First-principles data

When Ti2Fe3Ge2 (R3m) is calculated with r²SCAN, the saturation magnetisation μ_0M_s is 0.24 T and the spin polarization ratio at the Fermi level is -78 %. When Fe2Pd8Al (C2/m) is calculated with r²SCAN, the saturation magnetisation μ_0M_s is 0.61 T and the spin polarization ratio at the Fermi level is -39 %. When AgAl4Te7 (Pmn2_1) is calculated with r²SCAN+rVV10, the saturation magnetisation μ_0M_s is 0.027 T and the spin polarization ratio at the Fermi level is 1 %. We ran r²SCAN on Sr5Zn2Al (I4/mcm) and found that its saturation magnetisation μ_0M_s is 0.013 T and its spin polarization ratio at the Fermi level is 29 %. We ran r²SCAN+U on PuP2O7 (Pa-3) and found that its saturation magnetisation μ_0M_s is 0.27 T. When La5Sc4In4 (I4/m) is calculated with r²SCAN, the saturation magnetisation μ_0M_s is 0.20 T and the spin polarization ratio at the Fermi level is 67 %. We ran r²SCAN on CoRhPt2 (P4mm) and found that its saturation magnetisation μ_0M_s is 0.81 T and its spin polarization ratio at the Fermi level is -44 %. When BaInTeO6 (P312) is calculated with r²SCAN, the saturation magnetisation μ_0M_s is 0.079 T and the spin polarization ratio at the Fermi level is -100 %. We ran r²SCAN+rVV10 on ordered Rb0.5Na0.5NpBr4 (P-1) and found that its saturation magnetisation μ_0M_s is 0.21 T. We ran r²SCAN+rVV10 on Nb3Se4S2 (P3m1) and found that its saturation magnetisation μ_0M_s is 0.15 T and its spin polarization ratio at the Fermi level is -57 %. We ran r²SCAN on Nb2Ni3Al (P6_3/mmc) and found that its saturation magnetisation μ_0M_s is 0.37 T and its spin polarization ratio at the Fermi level is 46 %. We ran r²SCAN+rVV10 on Cs5P2I2 (Cmce) and found that its saturation magnetisation μ_0M_s is 0.030 T. We ran r²SCAN on HfFe4P2 (P42/mnm) and found that its saturation magnetisation μ_0M_s is 1.21 T and its spin polarization ratio at the Fermi level is -44 %. We ran r²SCAN on NaLi4Cu3F12 (Im-3) and found that its saturation magnetisation μ_0M_s is 0.12 T and its spin polarization ratio at the Fermi level is 100 %. When Ni8Rh2Ge (C2/m) is calculated with r²SCAN, the saturation magnetisation μ_0M_s is 0.55 T and the spin polarization ratio at the Fermi level is -49 %. When MgTi2S4 (C2/m) is calculated with r²SCAN, the saturation magnetisation μ_0M_s is 0.18 T and the spin polarization ratio at the Fermi level is 87 %. When Ni9IrPt2 (P4/mmm) is calculated with r²SCAN, the saturation magnetisation μ_0M_s is 0.76 T and the spin polarization ratio at the Fermi level is -71 %. We ran r²SCAN+U+rVV10 on Cu2AsF6 (C2/c) and found that its saturation magnetisation μ_0M_s is 0.098 T and its spin polarization ratio at the Fermi level is -100 %. We ran r²SCAN+rVV10 on Sr3Ca2Ir (C2/c) and found that its saturation magnetisation μ_0M_s is 0.009 T and its spin polarization ratio at the Fermi level is 7 %. We ran r²SCAN+U on RbKUBr6 (P-31c) and found that its saturation magnetisation μ_0M_s is 0.061 T. When LaIr2Sb2 (P4/nmm) is calculated with r²SCAN, the saturation magnetisation μ_0M_s is 0.041 T and the spin polarization ratio at the Fermi level is 12 %. When Gd3TaO7 (Cmcm) is calculated with r²SCAN, the saturation magnetisation μ_0M_s is 0.55 T. When CrVW2O8 (Cmmm) is calculated with r²SCAN+U, the saturation magnetisation μ_0M_s is 0.63 T. We ran r²SCAN+U on EuNpO4 (C2/c) and found that its saturation magnetisation μ_0M_s is 1.16 T. We ran r²SCAN on PuZrF7 (P21) and found that its saturation magnetisation μ_0M_s is 0.38 T. We ran r²SCAN+rVV10 on GaNb4Te8 (R3m) and found that its saturation magnetisation μ_0M_s is 0.033 T. When In8IrO8 (Fm-3m) is calculated with r²SCAN, the saturation magnetisation μ_0M_s is 0.043 T and the spin polarization ratio at the Fermi level is -99 %. When Sr2EuPtO6 (P2_1/c) is calculated with r²SCAN, the saturation magnetisation μ_0M_s is 0.41 T and the spin polarization ratio at the Fermi level is 100 %. We ran r²SCAN+U+rVV10 on TlCrTiCl6 (C2/c) and found that its saturation magnetisation μ_0M_s is 0.24 T. When EuBiO2I (P2_1/m) is calculated with r²SCAN, the saturation magnetisation μ_0M_s is 0.67 T. We ran r²SCAN+U on Cu2RhO2(SeO4) (C2/c) and found that its saturation magnetisation μ_0M_s is 0.10 T and its spin polarization ratio at the Fermi level is -100 %. We ran r²SCAN on Na3ZnF6 (P2_1/c) and found that its saturation magnetisation μ_0M_s is 0.096 T.